DFT results

At the hybrid DFT (HSE06) level, 2H-LiTaS2 [P63/mmc] shows a calculated minimum direct band gap of 2.13 eV.